{"formula": "low-cristobalite SiO₂(101) (single-silanol coverage: 4.9 nm⁻²)", "case": "band of the Si-O stretch of OH bonded to Si (mixed with the bend of OH bonded to Si; motion of the slab's own bonds; the lower in wavenumber of 2 such; 2 modes per cell) at the reacting site after the step O-HfBr3* + H2O → O-HfBr2(OH)* + HBr (earlier: HfBr4 binds at O-H and loses Br as HBr), supercell cross-section 1.6 nm²", "xc": "rev-vdW-DF2", "remark": "not checked against measurements; the product may have lower forms", "I_IR per cell (E ⊥ surface) [km/mol]": 180}
{"formula": "AlN(101̄0) slab with a single H adsorbed on every top-layer N and a single NH₂ on every top-layer Al", "case": "band of the Al-N stretch of NH2 bonded to Al (mixed with the rock of NH2 bonded to Al; motion of the slab's own bonds; 5 modes per cell) at the reacting site after the step N-H* + MoO2Cl2 → N-MoO2Cl* + HCl, supercell cross-section 0.9 nm²", "xc": "PBEsol", "remark": "not checked against measurements; the product may have lower forms; rough, from few k-points", "in-plane IR intensity per cell (x + y) [km/mol]": 170}
{"formula": "clean (111) surface of iridium", "case": "band of the rock of CH3 bonded to N (the 4th highest in wavenumber of 4 such; 5 modes per cell) at the reacting site after the step Hf(NMe2)4 → Hf(NMe2)3* + NMe2*, supercell cross-section 1.0 nm²", "xc": "r2SCAN+rVV10", "remark": "not checked against measurements; the product may have lower forms", "I_IR per cell (E ⊥ surface) [km/mol]": 2.3}
{"formula": "bare GaN(101̄0) surface with no adsorbates", "case": "band of the antisymmetric Ga-N stretch of N bonded to three Ga and Hf (mixed with the motion of the slab's own bonds; Ga-N stretch of N bonded to three Ga and Hf; the 2nd highest in wavenumber of 3 such; 2 modes per cell) at the reacting site after the step HfCl4 → HfCl3* + Cl*, supercell cross-section 1.0 nm²", "xc": "PBEsol", "remark": "not checked against measurements; the product may have lower forms", "I_IR per cell (E ⊥ surface) [km/mol]": 4.8}
{"formula": "bare Mo(110)", "case": "band of the C-H stretch of CH3 bonded to Al and Mo (the higher in wavenumber of 2 such; one mode per cell) at the reacting site after the step AlHMe2 → AlMe2* + H*, 1.1 nm² cell", "xc": "rev-vdW-DF2", "remark": "not checked against measurements; the product may have lower forms", "I_IR per cell (E ⊥ surface) [km/mol]": 2.0}
{"formula": "β-Si₃N₄(0001) with OH and NH coverages of 6.0 and 6.0 nm⁻²", "case": "band of the bend of OH bonded to Si (3 modes per cell) at the reacting site before the step O-H* + HfCl4 → O-HfCl3* + HCl, supercell cross-section 1.5 nm²", "xc": "rev-vdW-DF2", "remark": "not checked against measurements", "I_IR per cell (E ⊥ surface) [km/mol]": 76}
{"formula": "(2×1)-reconstructed Si(100) surface with each dimer atom capped by a single H", "case": "band of the bend of SiH bonded to three Si (6 modes per cell) at the reacting site after the step Si-H* + Mo(NtBu)2(NMe2)2 → Si-Mo(NtBu)2(NMe2)* + HNMe2, supercell cross-section 1.2 nm²", "xc": "PBEsol", "remark": "not checked against measurements; the product may have lower forms", "I_IR per cell (E ⊥ surface) [km/mol]": 0.8}
{"formula": "otherwise H-saturated Ge(110) surface", "case": "band of the symmetric P-H stretch of PH2 bonded to Ge (one mode per cell) at the reacting site after the step PH3(g) → PH2* + H* (at two bonded surface atoms (bare Ge and bare Ge)), supercell cross-section 1.4 nm²", "xc": "PBEsol", "remark": "not checked against measurements; another conformer than in r2SCAN+rVV10; the product may have lower forms", "I_IR per cell (E ⊥ surface) [km/mol]": 0.4}